Simulation summary

- α-tin monoxide, point defect F_O: HSE06 net spin moment (charge +1) 0 μB
- HfO2 (Pca21), vacancy of Hf next to a vacancy of O: HSE06 (remark: the host may rearrange around v_Hf–v_O(0)) net spin moment (charge 0) 0 μB
- wurtzite GaN (P63mc), Al on Ga's site next to Be on Ga's site: HSE06 net spin moment (charge 0) 1 μB, net spin moment (charge -1) 0 μB
- wurtzite aluminum nitride (P63mc), Ti_Al–Y_Al pair: HSE06 net spin moment (charge +1) 0 μB, net spin moment (charge 0) 1 μB, net spin moment (charge -1) 2 μB
- ZB indium phosphide, C_P–Zn_In pair: HSE06 net spin moment (charge -1) 1 μB, net spin moment (charge -2) 0 μB
- HfSiO4 (hafnium silicate) (I41/amd), V_Hf–V_O pair: HSE06 (remark: v_Hf–v_O(-4) may not be converged) net spin moment (charge -4) 0 μB
- tetragonal germanium dioxide, Al_Ge–Sb_Ge pair: HSE06 net spin moment (charge 0) 0 μB
- alpha-quartz silica, Hf_Si–N_O pair: HSE06 net spin moment (charge +2) 1 μB, net spin moment (charge +1) 2 μB, net spin moment (charge 0) 1 μB, net spin moment (charge -1) 0 μB